First-principles data

Formula	Space group	Method	Remark	Result	measured
Sc4N2S3	Pnnm	HSE06	-	calculated least direct gap 2.16 eV; density 3.30 g/cm³; energy above competing phases 130 meV/atom	-
Mn₂BiSb	No. 164	r2SCAN	-	density 8.01 g/cm³; energy above competing phases 5 meV/atom; cohesive energy 2.96 eV/atom; states at Fermi level 0.40 per eV per atom	-
MnBeSi	No. 11	r2SCAN	-	magnetisation 0.00 T; size of the spin polarisation at Fermi level 0.0 %	-
Ni₂TiO₄ (nickel orthotitanate)	No. 65	r2SCAN	-	volume 10.3 Å³/atom	-
U₂POTe₂	No. 139	r²SCAN+rVV10	-	density 9.65 g/cm³; cohesive energy 5.60 eV/atom	-
CuCd₂InSe₄	No. 121	r2SCAN	-	volume 26.6 Å³/atom	-
Hf₂V₃Ga	No. 194	r2SCAN	-	volume 16.7 Å³/atom	-
PdSeO₄ (palladium selenate)	No. 15	r2SCAN	-	bulk modulus 21 GPa	-
Rb₇Fe₂F₁₁	No. 139	r²SCAN+U	-	density 4.00 g/cm³; energy above competing phases 17 meV/atom	-
RhO(OH)	Pmn21	r2SCAN	-	density 6.87 g/cm³; energy above competing phases -69 meV/atom	-
Cs2CuAuI6	I4/mmm	r2SCAN	-	energy of formation -0.84 eV/atom	-
Ta₂VS₆	No. 8	r²SCAN+rVV10	-	largest atomic moment 1.42 μB; magnetisation 0.00 T; lead of parallel spins over the best other order -36 meV per magnetic atom	-
Li₄MgO₃	No. 20	r2SCAN	-	calculated band gap 5.03 eV	-
NaLiF₂	No. 227	r²SCAN, Reuss's bound at 300 K	-	Reuss bulk modulus at 300 K by r2SCAN 53.1 GPa	-
AgScF4	I4/mcm	r2SCAN	-	volume 12.7 Å³/atom	-
Co3GeSi2	P21	PBEsol	-	energy of formation -0.57 eV/atom	-
Li₂V₃O₇	No. 1	r²SCAN+U	-	calculated band gap 0.96 eV	-
RbNdSe₂	No. 166	HSE06	4f levels left out	calculated least direct gap 3.22 eV	-
TeO₃ (tellurium trioxide)	No. 182	r2SCAN	-	net moment 0.00 μB/atom	-
ZrFeSb	Pnma	r2SCAN	-	largest atomic moment 2.21 μB; magnetisation 0.00 T; size of the spin polarisation at Fermi level 0.0 %; lead of parallel spins over the best other order -92 meV per magnetic atom	-
fluorite-type silica	-	PBE	-	energy of formation -1.50 eV/atom	SiO2 (phase not stated): formation enthalpy = -911 kJ/mol (298 K, crystalline)
CsGdMo₂O₈	No. 164	PBE	-	largest atomic moment 6.80 μB; magnetisation 0.00 T; lead of parallel spins over the best other order 0.0 meV per magnetic atom	-
EuPtBi	Pnma	PBE	-	net moment 0.00 μB/atom	-
LaMgCo₄	No. 216	r2SCAN	-	largest atomic moment 1.65 μB; magnetisation 0.68 T; size of the spin polarisation at Fermi level 77 %; lead of parallel spins over the best other order 24 meV per magnetic atom	-
LuCoAl₂	No. 63	PBE	-	net moment 0.00 μB/atom	-
Cd₂HfF₈	No. 121	r²SCAN+rVV10	-	volume 13.2 Å³/atom	-
MgHfF6	Fm-3m	DD-RSH-CAM with spin-orbit coupling	-	calculated excess of the least direct gap over the band gap by DD-RSH-CAM 0.00 eV	-
Th₃Pd₃Sb₄	No. 220	PBE	-	energy of formation -1.04 eV/atom	-
FeRuSb₄	No. 10	HSE06	-	calculated band gap 0.00 eV	-
Rb₂MnCrO₄	No. 82	r2SCAN	-	energy of formation -1.99 eV/atom	-
K2NiO3	Cmcm	r²SCAN+rVV10	-	calculated least direct gap 0.29 eV	-
Co₄Be₃Si	No. 139	r2SCAN	-	bulk modulus 232 GPa	-